Computed values

Compound & Space group & System & Method & Remark & Highest optical phonon frequency at Γ [cm⁻¹] \\
\hline
Al$_3$V$_2$ & #12 & +2% uniaxial strain parallel to [001] & GGA-PBEsol & without LO-TO splitting & 363 \\